Computed values

With PBEsol+D3(BJ), we obtain for Ba2Cu3AgO4 (C2/m, #12) an energy of formation of -1.4 eV per atom.
Calculations on Al4InGaSe6 (Cm, #8) with r2SCAN+D3(BJ) yield a volume of 26 Å³ per atom.